DFT results

Compound	Space group	Case	Functional	Remark	Result
Pt3S2Te3Se	-	2D form	HSE	doubtful: it includes the strain energy of another functional's geometry	mixing energy relative to isostructural Pt3S2Se4 and Pt3S2Te4 sheets 9.488 meV per atom
AlSc4YN6	C2/m	-	r²SCAN	-	lattice parameter a 10.04 angstrom; lattice constant b 4.552 angstrom; unit-cell edge length c 6.381 angstrom
manganese ditelluride	P-3m1	2D form, layer count 3	DFT-LDA	-	workfunction 4.9 eV
Sn6Au2Pd (100) surface	C2/m	t_film = 10.1 Å	HSE12s	-	workfunction 4.5 eV
Ni2NbSi2 (100) surface	I4/mmm	t_film = 7.2 Å	HISS	doubtful: it includes the strain energy of another functional's geometry	surface energy γ 2.8 J/m²
GaCuLaCa	F-43m	-	GGA-PBEsol	-	min. optical phonon freq. at Γ (imag. as negative) 72.10 cm^-1
MnFe3PdNi	Pm	-	r²SCAN+rVV10	-	DOS within ~0.4 eV of EF 0.655 states/eV per atom; spin polarization near the Fermi level -59.35 %
NiAs-type baria (10-10) surface	P6_3/mmc	t_film = 6.5 Å	GGA-PBEsol	-	surface energy γ 0.6 J/m²
Zn4Pt2La (100) surface	P4_2/mnm	t_film = 11.3 Å	r²SCAN+SOC	doubtful	DOS within ~0.2 eV of EF 0.536 states/eV per atom
gold	-	substitutional Mo dopant (Mo_Au), 1/27 substitution	r²SCAN	-	DOS within ~0.4 eV of EF 0.294 states/eV per atom; spin polarization near the Fermi level -9.49 %; total spin magnetic moment of the cell 3.746 μ_B; largest single-site spin moment (m_max) 2.611 μ_B
RuTiBa2O6	P4/mmm	neutral Ti-on-Ru antisite defect (Ti_Ru), supercell size: 40 atoms	r²SCAN-L	-	DOS within ~0.4 eV of EF 0.359 states/eV per atom
Pt3PdSe8	R-3m	sheet, 2 layers	rev-vdW-DF2	-	IP 5.2 eV
Al2Tl4Mg2Ca	C2/m	-	GGA-PBEsol	doubtful: the cell and its end members may not have kept one structure	ΔE_mix vs. C2/m Ca3Tl4Al2 and C2/m Mg3Tl4Al2 4.981 meV per atom
AlTlFr2F6	Fm-3m	-	PET-MAD-S 1.6 (machine-learned potential)	-	formation energy -3.2 eV/atom
MgYSc2Zn4	R-3m	(10-10) surface, 5.4 Å film	GGA-PBEsol	-	workfunction 3.5 eV
SnSi4C	Imm2	neutral Si vacancy defect (Vac_Si) (site 2 of 4), pure-element reservoirs, 30-atom supercell	PET-MAD-S 1.6 (machine-learned potential)	-	energy of formation 0.2 eV
Pd6CuAl2	Fmmm	(001) surface, 12.1 Å film	DFT-LDA	doubtful: it includes the strain energy of another functional's geometry	surface energy γ 1.9 J/m²
SrRuO3	I4/mcm	Pd substituting for Ru, 1 in 8	HSEsol	-	total spin magnetic moment of the cell 16.01 μ_B; largest single-site spin moment (m_max) 1.464 μ_B
TaFeSr2O6 (010) surface	P2_1/c	t_film = 8.4 Å	GGA-PBEsol	not the ground state	electron affinity (EA) 4.9 eV
LiCaCoH6	-	(110) film, about 9 Å thick, with F for the outermost H	r²SCAN	-	IP 5.6 eV
ZnCd3S3Te (11-20) surface	P3m1	t_film = 6.2 Å	HISS	-	calculated VBM–CBM gap 3.0 eV
V2Pt	Fmmm	-	GGA-PBEsol	doubtful: it relaxed to a cell whose proportions differ from the given one's by over 8%	B0 245 GPa
Au2BaSi (110) surface	I4_1/amd	t_film = 9.4 Å	r²SCAN	-	workfunction 3.1 eV
In3PAs2	P2_1	Ge dopant on an In site (Ge_In) (site 2 of 3), 1/12 substitution	PET-MAD-S 1.6+D3(BJ) (machine-learned potential)	-	substitution energy E_sub 1.0 eV